Simulation summary

r²SCAN run on (1 1 0)-oriented FeB-type hafnium monosilicide surface finished: work function φ = 3.75 eV
HSE run on Ag2InGaS4 in I-4 finished: 300 K lattice thermal conductivity (LTC) along a from the Peierls–Boltzmann equation using HSE06 = 1.44 W/m·K, BTE-calculated LTC along the b axis at room temperature using HSE06 = 1.44 W/m·K, HSE06 lattice thermal conductivity κ_lat in the c direction at room temperature from the phonon Boltzmann equation = 1.31 W/m·K, MFP below which phonons contribute 50% of κ_lat at room temperature (HSE06, BTE) = 52.4 nm, average lattice thermal conductivity without isotope scattering at room temperature from the Boltzmann transport equation using HSE06 = 1.40 W/m·K, HSE06-BTE ratio of four-phonon to total scattering for heat-conducting modes at room temperature = 28.0 %
r²SCAN run on Ti4In3 in I4/mmm, no. 139 finished: net magnetic moment μ = 0.00 μB/atom
r²SCAN run on Li4VO4F in P2_1, no. 4 finished: net magnetic moment μ = 0.00 μB/atom